Calculated properties

When lithium iodate [#33] is calculated with PBE, the net spin moment is 0.00 μ_B/atom.
When Na<sub>4</sub>FeO<sub>2</sub>F<sub>3</sub> [#156] is calculated with r2SCAN+U, the net spin moment is 0.00 μ_B/atom.